When TiTaC [Imma] is calculated with PET-OMAD-S (machine-learned potential), the formation energy is -0.7 eV atom⁻¹.